EAM (force field) gives AgTiZr (space group I4mm) a shear modulus (Hill average) of 28.20 GPa, a Young's modulus (Hill average) of 77.49 GPa, an elastic constant C11 of 153.2 GPa, an elastic constant C12 of 67.75 GPa, an elastic constant C13 of 96.19 GPa and an elastic constant C33 of 104.7 GPa.

PET-OMat-S (machine-learned potential) gives InTlRbCsTe$_2$ (space group Pm) a shear modulus (Hill average) of 3.37 GPa, a Young's modulus (Hill average) of 9.06 GPa, a highest zone-centre vibration of the computed cell of 113.5 cm⁻¹, an energy of mixing from Cs2TlInTe2 and Rb2TlInTe2 in the Pm structure of -0.352 meV/atom, a Poisson's ratio (Hill average) of 0.345 and a longitudinal speed of sound in a polycrystal of 1.726 km/s.